Computed values

Experiment gives TaSi2 (P6222) a work function of 4.71 eV (298 K). According to rev-vdW-DF2, TaSi2(10-12) (P6422, no. 181) (outer planes as cut: Ta/Ta/Si/Si at depths of 0.0/0.4/0.5/0.8 Å) (remark: not checked against measurements; the surface reconstructs far from this termination) has a work function of 4.29 eV.
At the PBEsol level, Cu(100) shows a work function of 4.63 eV.
At the LDA on rescaled PBEsol geometries level, the (2 1 -1)-oriented surface of MoSi2 (C11b structure, unreconstructed, vicinal to (110), third lowest-energy edge termination in PBEsol at midway chemical potentials, whose least coordinated atom is Mo with 5 neighbours, with 1 fewer Si atom per period than the crystal and its terraces would have) (remark: not checked against measurements) shows a work function of 3.97 eV.
According to RPBE, Ir(110)-(1×2), with missing rows has a work function of 5.05 eV.
As measured, VSi2 (P6222) has a work function of 3.2 eV (298 K). At the rev-vdW-DF2 level, VSi2(10-13) (P6222, no. 180) (outer planes as cut: Si2/Si/V2/Si at depths of 0.0/0.3/0.6/1.0 Å) (remark: not checked against measurements) shows a work function of 4.98 eV.
At the r²SCAN+rVV10//rev-vdW-DF2 level, Rh2Si(111) (Pnma, no. 62) (outer planes as cut: Rh/Rh/Rh/Rh at depths of 0.0/0.2/0.3/0.5 Å, axes: 5.5 × 3.9 × 7.4 Å) (remark: not checked against measurements) shows a work function of 4.55 eV.
At the r²SCAN+rVV10//rev-vdW-DF2 level, RhSi(001) (Pnma, no. 62) (outer planes as cut: Rh/Si/Si/Rh at depths of 0.0/0.9/1.7/2.6 Å, axes: 5.6 × 3.1 × 6.4 Å) (remark: not checked against measurements) shows a work function of 4.60 eV.
In experiments on NiSi (Pnma), the work function is 4.84 eV (approximate value). According to optB88-vdW//rev-vdW-DF2, NiSi(101) (Pnma, no. 62) (outer planes as cut: Si/Si/Ni2/Ni at depths of 0.0/0.6/0.8/2.2 Å, axes: 5.2 × 3.4 × 5.6 Å) (remark: not checked against measurements) has a work function of 5.14 eV.
According to r2SCAN, cleavage through a sheet of interstitial N in the (0001) plane of Ru (P63/mmc) (3.95 N per nm² or 1 per 4 primitive cells of the plane, neutral cell, cut between atomic planes 2.13 Å apart, with N on the relaxed surface after cleaving) has a work function (of the face with N) of 5.34 eV.
At the rev-vdW-DF2 level, CuAl2(110) (I4/mcm, no. 140) (outer planes as cut: Al/Al2/Al/Cu2 at depths of 0.0/1.4/2.7/3.5 Å, axes: 6.0 × 6.0 × 4.9 Å) (remark: not checked against measurements) shows a work function of 4.37 eV.
At the PBEsol level, the (9 -1 1)-oriented surface of Pb (Fm-3m, no. 225) (unreconstructed (100) vicinal) (remark: not checked against measurements) shows a work function of 3.84 eV.
At the r²SCAN+rVV10//rev-vdW-DF2 level, RuAl(111) (Pm-3m, no. 221) (outer planes as cut: Ru/Al/Ru/Al at depths of 0.0/0.9/1.7/2.6 Å) (remark: not checked against measurements) shows a work function of 4.52 eV.
According to rev-vdW-DF2, CuAl(110) (C2/m, no. 12) (outer planes as cut: Cu/Al/Cu/Cu at depths of 0.0/0.4/0.6/1.0 Å, axes: 12.1 × 4.1 × 6.9 Å) (remark: not checked against measurements) has a work function of 4.56 eV.
When Ni2Si (Pnma) is measured, the work function is 4.94 eV. According to RPBE//rev-vdW-DF2, Ni2Si(100) (Pnma, no. 62) (outer planes as cut: Ni/Ni/Ni/Ni at depths of 0.0/0.6/1.1/1.7 Å, axes: 5.0 × 3.7 × 7.0 Å) (remark: not checked against measurements) has a work function of 4.34 eV.
According to r²SCAN+rVV10 on rescaled PBEsol geometries, CoSi2(153) (fluorite structure, unreconstructed, stoichiometric, vicinal to (111), terraces terminated by a complete Si-Co-Si trilayer, second most stable edge termination in PBEsol at mid-range chemical potentials, lowest-coordinated atom 5-fold Si) (remark: not checked against measurements) has a work function of 5.06 eV.
When ZrAl3 (phase not stated) is measured, the work function is 3.31 eV (1400 K, approximate). According to r²SCAN+rVV10//rev-vdW-DF2, ZrAl3(103) (I4/mmm, no. 139) (outer planes as cut: Al/Al/Al/Al at depths of 0.0/0.4/0.8/1.2 Å, number 2 by rising energy of 2 such terminations, which differ deeper down, axes: 4.0 × 4.0 × 17.3 Å) (remark: not checked against measurements) has a work function of 4.19 eV.
According to LDA on rescaled PBEsol geometries, NiSi2(221) (CaF2 type, unreconstructed, vicinal of (111), intact Si-Ni-Si terrace layer, lowest-energy edge (PBEsol, midpoint μ), min. CN = 6 at Ni, stoichiometric) (remark: not checked against measurements) has a work function of 4.84 eV.
At the r²SCAN+rVV10//rev-vdW-DF2 level, WAl5(10-11) (P6322, no. 182) (outer planes as cut: Al/Al/Al/Al at depths of 0.0/0.3/0.6/0.9 Å, number 2 by rising energy of 2 such terminations, which differ deeper down) (remark: not checked against measurements) shows a work function of 4.71 eV.
When PtSi (Pnma) is measured, the work function is 5.4 eV (approximate mid-value of reported values). At the RPBE//rev-vdW-DF2 level, PtSi(111) (Pnma, no. 62) (outer planes as cut: Pt/Si/Si/Pt at depths of 0.0/0.1/0.2/0.3 Å, axes: 5.7 × 3.6 × 6.0 Å) (remark: not checked against measurements) shows a work function of 4.63 eV.
According to r²SCAN+rVV10 on rescaled PBEsol geometries, the (5 -1 1) surface of TiN (Fm-3m) (unreconstructed, vicinal to (100), lowest-energy edge termination in PBEsol at midway chemical potentials, whose least coordinated atom is N with 3 neighbours, with 0.5 more N atoms per period than the crystal and its terraces would have) (remark: not checked against measurements) has a work function of 3.95 eV.
According to RPBE on r²SCAN+rVV10 geometries, the Mo(110) surface with a 1/2 ML (2×1) oxygen overlayer in threefold sites has a work function of 4.90 eV.
According to PBEsol, the (7 -1 1)-oriented surface of Rh (Fm-3m, no. 225) (unreconstructed (100) vicinal) (remark: not checked against measurements) has a work function of 5.06 eV.
At the r²SCAN+rVV10//rev-vdW-DF2 level, the (210) surface of PtAl2 (Fm-3m) (outer planes as cut: Al2/Pt/Al2/Pt at depths of 0.0/0.7/1.3/2.0 Å) (remark: not checked against measurements) shows a work function of 4.37 eV.
According to r²SCAN+rVV10, the cobalt (0001) surface with a quarter of its top-layer atoms replaced by silicon (remark: the added element's arrangement is assumed) has a work function of 4.66 eV.